Simulation summary

Within DFT (PBEsol), the (010) surface of Au3Cu2In (Cmmm) (12.9 Å film) is found to have a density of states within about 0.2 eV of the Fermi energy of 0.317 states/eV per atom.

Sn₃SiO₈ (P3m1, no. 156) was studied in MACE-MPA-0 (machine-learned potential), where its heat of formation equals -1.71 eV/atom.

Within DFT (PBEsol), a neutral gold-on-indium antisite defect in PdAuAgIn (P4₂/mmc, no. 131) (32-atom supercell, referenced to the pure elements) is found to have a formation enthalpy of 0.46 eV.

Within DFT (PBEsol), Hf₂TiSiC₄ (P3m1, no. 156) is found to have a c33 of 244.5 GPa, a c44 of 33.78 GPa, a Voigt-Reuss-Hill Poisson ratio ν_VRH of 0.370, a longitudinal wave speed cL in a polycrystal of 5.600 km/s, a transverse elastic wave velocity in the polycrystal of 2.547 km/s and a Debye characteristic temperature from elastic data of 358.1 K.